Relaxed structures from a DFT study of interstitial N at the 90° Shockley partial in Ge (Fd-3m)

They can include metastable forms and reference structures, such as a clean host or a free molecule. Learned potentials proposed many of the starting structures, and made any amorphous part.

The defect in the dipole's cell (Ge576N, charge -1), relaxed in r2SCAN:
577
Lattice="19.6782 -19.7375 0.0104 21.9969 19.7375 -0.0297 0 0 16.0607" pbc="T T T"
Ge 20.496 -16.856 0.019
Ge 22.776 -16.015 0.017
Ge 15.71 -13.587 0.007
Ge 22.689 -13.557 0.012
Ge 18.033 -12.75 0.012
Ge 24.968 -12.691 0.009
Ge 10.999 -10.304 0.013
Ge 18.014 -10.281 0.01
Ge 24.948 -10.248 0.006
Ge 20.339 -9.455 0.008
Ge 20.38 -6.992 0.01
Ge 27.28 -6.991 -0.001
Ge 15.733 -6.166 0.003
Ge 22.706 -6.161 0.006
Ge 29.589 -6.206 0.02
Ge 8.612 -6.141 0.009
Ge 36.348 -3.847 -0.003
Ge 8.53 -3.665 0.001
Ge 15.841 -3.695 0.005
Ge 22.822 -3.702 0.007
Ge 3.831 -2.874 0.024
Ge 18.216 -2.886 0.004
Ge 25.152 -2.866 -0.001
Ge 18.532 -0.433 0.01
Ge 1.153 0.418 0.049
Ge 20.867 0.413 -0.008
Ge 28.135 2.849 -0.011
Ge 35.466 2.778 -0.009
Ge 7.666 2.919 -0.002
Ge 21.148 2.867 0.002
Ge 14.354 3.014 0.018
Ge 30.537 3.622 0.005
Ge 23.491 3.705 0
Ge 37.777 3.682 -0.015
Ge 16.658 3.754 0.003
Ge 30.616 6.112 0.002
Ge 16.719 6.189 0.003
Ge 23.603 6.167 -0.002
Ge 32.974 6.925 -0.015
Ge 19.024 6.998 -0.003
Ge 25.942 6.985 -0.001
Ge 19.048 9.445 -0.001
Ge 25.976 9.453 -0.004
Ge 14.459 10.243 0.01
Ge 21.35 10.278 -0.007
Ge 28.31 10.27 0.001
Ge 14.439 12.674 0.03
Ge 21.317 12.734 -0.007
Ge 28.287 12.747 -0.007
Ge 16.736 13.468 -0.007
Ge 23.62 13.565 -0.009
Ge 23.526 16.024 -0.009
Ge 18.904 16.818 -0.01
Ge 29.65 -3.765 0.053
Ge 31.971 -3.076 0.149
Ge 3.509 -0.41 0.095
Ge 7.947 0.45 0.077
Ge 13.924 0.636 0.277
Ge 32.669 -0.784 0.682
Ge 11.604 0.646 1.31
Ge 34.89 -0.699 1.831
Ge 11.036 2.998 1.844
Ge 12.2 -6.086 1.943
Ge 12.238 -3.58 1.877
Ge 8.711 7.066 1.939
Ge 17.022 -16.865 2.013
Ge 19.319 -16.021 2.022
Ge 19.222 -13.563 2.017
Ge 26.119 -13.526 2.001
Ge 14.493 -12.803 2.015
Ge 21.526 -12.734 2.016
Ge 14.497 -10.305 2.009
Ge 21.5 -10.276 2.013
Ge 28.376 -10.25 1.983
Ge 16.837 -9.469 2.02
Ge 30.692 -9.505 2.002
Ge 9.833 -9.435 2.022
Ge 23.804 -9.438 2.014
Ge 30.694 -7.089 2.011
Ge 16.878 -6.989 2.023
Ge 23.839 -6.985 2.013
Ge 9.844 -6.926 2.012
Ge 19.225 -6.174 2.019
Ge 26.15 -6.164 2.004
Ge 5.034 -3.682 2.037
Ge 19.337 -3.707 2.024
Ge 26.246 -3.709 2.008
Ge 35.28 -3.088 2.042
Ge 21.686 -2.876 2.013
Ge 28.557 -2.904 2.038
Ge 7.358 -2.824 2.047
Ge 14.684 -2.822 1.99
Ge 21.944 -0.418 2.016
Ge 28.799 -0.437 1.958
Ge 17.495 0.413 2.04
Ge 24.297 0.422 1.983
Ge 39.375 0.409 1.99
Ge 31.69 2.771 2.035
Ge 4.256 2.888 2.019
Ge 17.716 2.869 2.014
Ge 24.628 2.874 2.009
Ge 34.153 3.522 1.987
Ge 20.035 3.7 2.012
Ge 27.008 3.682 2.012
Ge 6.502 3.769 1.984
Ge 13.267 3.893 1.999
Ge 34.147 6.046 1.987
Ge 20.142 6.157 2.007
Ge 27.106 6.155 2.007
Ge 13.294 6.298 2.009
Ge 29.469 6.943 2.026
Ge 15.607 7.022 2.009
Ge 22.459 6.995 2.005
Ge 15.613 9.447 2.014
Ge 29.497 9.442 2.01
Ge 22.496 9.456 2.005
Ge 17.909 10.259 2.012
Ge 24.816 10.287 2.002
Ge 17.877 12.697 2.016
Ge 24.794 12.753 2.003
Ge 20.158 13.547 2.004
Ge 27.114 13.589 2.001
Ge 20.061 15.998 1.999
Ge 22.335 16.846 1.997
Ge 22.024 19.31 2.005
Ge 32.994 -6.334 2.095
Ge 15.179 -0.39 2.086
Ge 4.674 0.439 2.101
Ge 33.009 -3.923 2.155
Ge 7.086 -0.353 2.205
Ge 31.133 0.344 2.248
Ge 11.744 -0.358 3.615
Ge 11.136 -2.766 3.914
Ge 35.844 0.345 3.871
Ge 9.88 3.852 3.866
Ge 9.867 6.275 3.923
Ge 20.495 -16.852 4.034
Ge 22.776 -16.011 4.034
Ge 15.72 -13.589 4.019
Ge 22.681 -13.56 4.025
Ge 18.04 -12.754 4.024
Ge 24.969 -12.728 4.019
Ge 11.002 -10.304 4.023
Ge 18.019 -10.287 4.023
Ge 24.936 -10.284 4.017
Ge 20.342 -9.462 4.022
Ge 27.23 -9.466 3.999
Ge 13.332 -9.433 4.008
Ge 20.382 -7 4.021
Ge 27.238 -7.038 4.009
Ge 13.353 -6.928 3.987
Ge 29.549 -6.309 4.008
Ge 22.702 -6.165 4.019
Ge 8.683 -6.051 4.031
Ge 15.717 -6.136 4.029
Ge 29.582 -3.903 4.015
Ge 15.795 -3.654 4.038
Ge 22.811 -3.707 4.017
Ge 8.672 -3.53 4.027
Ge 3.8 -2.88 4.034
Ge 18.19 -2.87 4.034
Ge 25.133 -2.878 4.011
Ge 3.468 -0.417 4.045
Ge 25.368 -0.42 3.996
Ge 38.228 -0.445 3.961
Ge 1.137 0.423 4.027
Ge 27.694 0.381 3.96
Ge 28.154 2.82 4.026
Ge 35.48 2.812 3.969
Ge 14.289 2.903 3.984
Ge 21.151 2.87 4.022
Ge 7.614 3.016 4.02
Ge 16.604 3.697 4.017
Ge 23.492 3.709 4.014
Ge 37.8 3.679 3.987
Ge 16.698 6.148 4.014
Ge 30.634 6.08 4.05
Ge 23.608 6.175 4.012
Ge 32.99 6.923 4.003
Ge 19.006 6.971 4.016
Ge 25.948 7.002 4.007
Ge 12.157 7.063 4.016
Ge 19.039 9.421 4.017
Ge 12.155 9.479 4.022
Ge 25.993 9.477 4.008
Ge 14.475 10.213 4.038
Ge 21.338 10.268 4.014
Ge 28.331 10.314 4.006
Ge 21.308 12.725 4.014
Ge 28.334 12.806 4.004
Ge 16.74 13.489 4.039
Ge 23.607 13.558 4.009
Ge 23.505 16.016 4.006
Ge 18.923 16.835 4.014
Ge 36.371 -3.813 4.075
Ge 31.825 -3.035 4.132
Ge 18.491 -0.416 4.097
Ge 14.04 0.441 4.069
Ge 20.853 0.416 4.052
Ge 30.601 3.57 4.089
Ge 14.47 12.628 4.068
Ge 8.049 0.629 4.307
Ge 31.276 -0.66 4.556
Ge 10.358 0.639 5.348
Ge 28.982 -0.632 5.75
Ge 10.916 2.981 5.875
Ge 17.002 -16.868 6.04
Ge 19.306 -16.031 6.042
Ge 19.215 -13.57 6.038
Ge 26.114 -13.51 6.042
Ge 14.547 -12.747 6.027
Ge 21.52 -12.743 6.036
Ge 14.525 -10.268 6.014
Ge 21.491 -10.285 6.033
Ge 28.382 -10.259 6.002
Ge 16.859 -9.451 6.028
Ge 23.795 -9.455 6.025
Ge 30.684 -9.466 6.034
Ge 9.835 -9.44 6.031
Ge 16.896 -6.981 6.026
Ge 23.824 -7.005 6.027
Ge 30.685 -7.045 6.039
Ge 9.845 -6.935 6.033
Ge 19.239 -6.17 6.029
Ge 26.131 -6.196 6.017
Ge 12.196 -6.093 6.012
Ge 26.202 -3.756 6.019
Ge 5.013 -3.698 6.032
Ge 19.352 -3.709 6.029
Ge 12.227 -3.59 5.989
Ge 28.509 -3.01 5.996
Ge 21.7 -2.874 6.028
Ge 35.182 -2.931 6.028
Ge 7.317 -2.819 6.024
Ge 34.958 -0.452 5.967
Ge 21.991 -0.422 6.038
Ge 24.323 0.425 6.02
Ge 39.348 0.407 5.988
Ge 4.255 2.901 6.034
Ge 17.699 2.865 6.033
Ge 24.629 2.879 6.019
Ge 13.227 3.737 6.003
Ge 20.028 3.691 6.028
Ge 26.999 3.693 6.011
Ge 34.306 3.657 6.014
Ge 6.508 3.792 6.047
Ge 34.224 6.136 6.004
Ge 13.262 6.183 6.01
Ge 20.137 6.152 6.026
Ge 27.101 6.164 6.013
Ge 8.725 7.045 5.958
Ge 15.577 6.962 6.025
Ge 22.457 6.988 6.02
Ge 29.454 6.977 6.019
Ge 15.605 9.394 6.036
Ge 22.493 9.45 6.02
Ge 29.491 9.464 6.012
Ge 17.9 10.231 6.028
Ge 24.812 10.278 6.016
Ge 17.882 12.672 6.034
Ge 24.785 12.744 6.015
Ge 20.155 13.552 6.022
Ge 27.102 13.577 6.008
Ge 20.072 16.01 6.026
Ge 22.347 16.853 6.021
Ge 22.036 19.32 6.008
Ge 32.992 -6.288 6.06
Ge 32.967 -3.868 6.099
Ge 14.642 -2.819 6.074
Ge 6.798 -0.382 6.135
Ge 4.492 0.434 6.079
Ge 17.328 0.42 6.112
Ge 31.982 2.794 6.072
Ge 14.899 -0.352 6.213
Ge 32.66 0.379 6.226
Ge 10.226 -0.39 7.626
Ge 10.855 -2.803 7.92
Ge 27.952 0.35 7.86
Ge 9.881 3.842 7.916
Ge 15.723 -13.575 8.046
Ge 22.685 -13.561 8.045
Ge 18.043 -12.743 8.048
Ge 24.965 -12.694 8.041
Ge 11.007 -10.295 8.04
Ge 18.02 -10.274 8.043
Ge 24.944 -10.251 8.037
Ge 13.345 -9.457 8.025
Ge 20.343 -9.452 8.042
Ge 27.246 -9.433 8.01
Ge 13.383 -6.968 8.003
Ge 20.383 -6.988 8.042
Ge 27.272 -6.993 8.024
Ge 15.74 -6.162 8.037
Ge 22.709 -6.16 8.038
Ge 29.579 -6.199 8.043
Ge 8.613 -6.14 8.039
Ge 29.624 -3.757 8.036
Ge 36.329 -3.788 8.021
Ge 8.53 -3.664 8.031
Ge 15.847 -3.692 8.04
Ge 22.823 -3.698 8.038
Ge 18.224 -2.883 8.042
Ge 25.156 -2.869 8.028
Ge 25.532 -0.423 7.959
Ge 38.314 -0.436 8.029
Ge 20.892 0.409 8.043
Ge 35.99 0.359 8.024
Ge 28.202 2.823 7.971
Ge 35.504 2.807 8.033
Ge 7.664 2.919 8.03
Ge 21.152 2.864 8.034
Ge 30.607 3.613 7.999
Ge 23.493 3.7 8.028
Ge 37.807 3.694 8.033
Ge 16.656 3.753 8.038
Ge 30.64 6.11 8.001
Ge 16.719 6.187 8.039
Ge 23.604 6.163 8.027
Ge 9.858 6.264 7.969
Ge 32.994 6.938 8.008
Ge 12.157 7.038 8.011
Ge 19.023 6.998 8.034
Ge 25.941 6.983 8.022
Ge 19.048 9.444 8.039
Ge 12.155 9.461 8.02
Ge 25.976 9.453 8.023
Ge 14.468 10.221 8.033
Ge 21.348 10.283 8.029
Ge 28.306 10.283 8.018
Ge 14.454 12.643 8.046
Ge 21.315 12.74 8.031
Ge 28.285 12.756 8.017
Ge 16.725 13.508 8.02
Ge 23.618 13.571 8.026
Ge 23.523 16.03 8.031
Ge 18.901 16.836 8.025
Ge 20.485 -16.857 8.057
Ge 22.769 -16.019 8.052
Ge 31.937 -3.025 8.131
Ge 3.828 -2.871 8.059
Ge 3.487 -0.409 8.126
Ge 18.547 -0.431 8.053
Ge 1.119 0.416 8.088
Ge 7.947 0.451 8.107
Ge 14.352 3.013 8.051
Ge 13.922 0.635 8.311
Ge 32.453 -0.644 8.431
Ge 11.602 0.647 9.341
Ge 34.643 -0.646 9.848
Ge 12.238 -3.579 9.908
Ge 11.036 2.999 9.875
Ge 26.117 -13.525 10.034
Ge 14.499 -10.306 10.043
Ge 21.502 -10.275 10.047
Ge 28.372 -10.246 10.016
Ge 30.68 -9.488 10.038
Ge 9.836 -9.435 10.049
Ge 23.807 -9.434 10.047
Ge 30.68 -7.067 10.045
Ge 23.847 -6.981 10.046
Ge 9.845 -6.926 10.041
Ge 26.158 -6.156 10.036
Ge 12.201 -6.085 9.975
Ge 26.262 -3.701 10.038
Ge 35.204 -3.025 10.041
Ge 14.685 -2.821 10.022
Ge 22.026 -0.42 10.049
Ge 28.823 -0.439 10
Ge 24.422 0.405 10.016
Ge 17.718 2.871 10.048
Ge 24.654 2.865 10.021
Ge 34.145 3.525 10.019
Ge 20.039 3.698 10.043
Ge 27.033 3.656 10.001
Ge 6.5 3.77 10.016
Ge 13.265 3.894 10.03
Ge 34.145 6.047 10.016
Ge 27.118 6.14 10.014
Ge 20.144 6.154 10.038
Ge 13.294 6.299 10.041
Ge 15.606 7.024 10.043
Ge 22.461 6.994 10.034
Ge 29.468 6.969 10.013
Ge 8.708 7.069 9.971
Ge 15.612 9.45 10.05
Ge 22.498 9.455 10.035
Ge 29.494 9.459 10.017
Ge 17.902 10.276 10.04
Ge 24.818 10.286 10.03
Ge 17.864 12.721 10.043
Ge 24.794 12.752 10.033
Ge 20.148 13.559 10.037
Ge 27.114 13.588 10.031
Ge 20.044 16.01 10.04
Ge 22.324 16.85 10.034
Ge 17.012 -16.874 10.07
Ge 19.31 -16.024 10.067
Ge 19.219 -13.565 10.056
Ge 14.492 -12.806 10.052
Ge 21.524 -12.734 10.051
Ge 16.839 -9.468 10.054
Ge 16.884 -6.986 10.057
Ge 32.99 -6.353 10.076
Ge 19.233 -6.17 10.054
Ge 32.983 -3.959 10.117
Ge 5.034 -3.682 10.069
Ge 19.353 -3.702 10.061
Ge 21.711 -2.872 10.054
Ge 28.576 -2.896 10.052
Ge 7.357 -2.824 10.078
Ge 15.181 -0.39 10.118
Ge 4.667 0.438 10.128
Ge 17.497 0.415 10.074
Ge 31.112 0.369 10.125
Ge 39.328 0.398 10.076
Ge 31.677 2.788 10.057
Ge 4.254 2.888 10.052
Ge 21.991 19.31 10.054
Ge 7.082 -0.353 10.233
Ge 11.742 -0.359 11.644
Ge 11.134 -2.767 11.944
Ge 32.467 -0.586 11.867
Ge 9.88 3.854 11.896
Ge 24.95 -10.265 12.049
Ge 13.33 -9.435 12.039
Ge 27.244 -9.433 12.031
Ge 27.271 -6.994 12.043
Ge 13.354 -6.929 12.018
Ge 29.576 -6.213 12.048
Ge 35.612 0.285 11.992
Ge 35.4 2.777 12.031
Ge 14.29 2.903 12.013
Ge 21.164 2.867 12.046
Ge 28.151 2.858 12.045
Ge 7.615 3.017 12.049
Ge 37.744 3.64 12.034
Ge 16.604 3.702 12.049
Ge 23.509 3.701 12.031
Ge 16.697 6.154 12.048
Ge 23.617 6.168 12.034
Ge 30.611 6.154 12.04
Ge 9.867 6.277 11.953
Ge 32.983 6.922 12.032
Ge 19.006 6.976 12.042
Ge 25.959 6.989 12.024
Ge 12.156 7.07 12.045
Ge 19.037 9.426 12.039
Ge 12.152 9.488 12.049
Ge 25.998 9.467 12.03
Ge 21.338 10.268 12.041
Ge 28.335 10.306 12.031
Ge 21.305 12.726 12.04
Ge 28.336 12.8 12.032
Ge 23.606 13.556 12.038
Ge 23.502 16.013 12.036
Ge 18.902 16.867 12.048
Ge 20.5 -16.852 12.069
Ge 22.78 -16.006 12.068
Ge 15.698 -13.62 12.057
Ge 22.688 -13.553 12.058
Ge 18.022 -12.767 12.06
Ge 24.976 -12.715 12.051
Ge 11.003 -10.306 12.055
Ge 18.015 -10.296 12.056
Ge 20.341 -9.462 12.055
Ge 20.391 -6.998 12.055
Ge 22.717 -6.156 12.055
Ge 8.683 -6.054 12.06
Ge 15.717 -6.136 12.06
Ge 29.645 -3.778 12.055
Ge 36.333 -3.761 12.079
Ge 15.798 -3.654 12.068
Ge 22.847 -3.697 12.058
Ge 8.672 -3.532 12.056
Ge 31.919 -2.968 12.076
Ge 3.798 -2.883 12.065
Ge 18.195 -2.869 12.064
Ge 25.183 -2.862 12.059
Ge 3.47 -0.42 12.074
Ge 18.509 -0.416 12.119
Ge 25.497 -0.41 12.07
Ge 38.128 -0.425 12.06
Ge 1.141 0.422 12.056
Ge 14.037 0.441 12.097
Ge 20.881 0.412 12.067
Ge 27.87 0.397 12.087
Ge 30.532 3.686 12.052
Ge 14.469 10.234 12.065
Ge 14.454 12.652 12.084
Ge 16.718 13.53 12.056
Ge 8.05 0.629 12.335
Ge 10.359 0.639 13.377
Ge 31.563 0.358 13.896
Ge 10.917 2.981 13.904
Ge 14.501 -10.303 14.044
Ge 28.382 -10.257 14.03
Ge 12.193 -6.094 14.041
Ge 12.225 -3.591 14.018
Ge 24.332 0.425 14.043
Ge 39.382 0.399 14.006
Ge 31.712 2.82 14.04
Ge 13.228 3.738 14.03
Ge 20.034 3.692 14.05
Ge 26.991 3.703 14.045
Ge 34.157 6.055 14.045
Ge 13.263 6.183 14.036
Ge 20.141 6.153 14.049
Ge 27.098 6.17 14.046
Ge 8.726 7.048 13.987
Ge 22.463 6.983 14.044
Ge 22.497 9.446 14.045
Ge 29.488 9.463 14.048
Ge 17.897 10.237 14.047
Ge 24.818 10.27 14.041
Ge 17.872 12.678 14.041
Ge 24.788 12.736 14.041
Ge 20.15 13.548 14.047
Ge 27.106 13.567 14.04
Ge 20.06 16.004 14.042
Ge 22.34 16.849 14.047
Ge 22.059 19.318 14.044
Ge 16.999 -16.88 14.07
Ge 19.302 -16.031 14.072
Ge 19.217 -13.569 14.067
Ge 26.117 -13.509 14.071
Ge 14.495 -12.798 14.056
Ge 21.524 -12.735 14.066
Ge 21.502 -10.274 14.064
Ge 16.84 -9.472 14.058
Ge 30.679 -9.46 14.06
Ge 9.832 -9.444 14.063
Ge 23.81 -9.434 14.056
Ge 16.887 -6.996 14.055
Ge 23.855 -6.977 14.061
Ge 30.679 -7.039 14.065
Ge 9.843 -6.938 14.064
Ge 32.975 -6.277 14.09
Ge 19.233 -6.178 14.058
Ge 26.17 -6.145 14.055
Ge 32.952 -3.861 14.107
Ge 5.016 -3.705 14.06
Ge 19.353 -3.714 14.057
Ge 26.294 -3.689 14.069
Ge 35.178 -2.975 14.098
Ge 21.704 -2.876 14.056
Ge 28.629 -2.89 14.079
Ge 7.319 -2.821 14.052
Ge 14.639 -2.82 14.101
Ge 29.101 -0.458 14.079
Ge 21.998 -0.423 14.061
Ge 4.5 0.433 14.104
Ge 17.326 0.421 14.129
Ge 4.262 2.901 14.063
Ge 17.703 2.865 14.059
Ge 24.627 2.88 14.051
Ge 34.155 3.543 14.052
Ge 6.512 3.794 14.076
Ge 15.573 6.977 14.056
Ge 29.451 6.979 14.056
Ge 15.596 9.415 14.067
Ge 34.675 -0.546 14.191
Ge 6.803 -0.383 14.162
Ge 14.899 -0.352 14.236
N 33.005 -0.074 15.036
Ge 10.227 -0.39 15.656
Ge 10.854 -2.803 15.949
Ge 9.883 3.841 15.945
Ge 27.249 -9.431 16.04
Ge 13.378 -6.974 16.031
Ge 38.34 -0.453 16.024
Ge 25.44 -0.414 16.041
Ge 36.026 0.349 16.009
Ge 27.803 0.396 15.979
Ge 9.86 6.263 15.996
Ge 12.159 7.035 16.037
Ge 12.156 9.456 16.04
Ge 13.337 -9.465 16.053
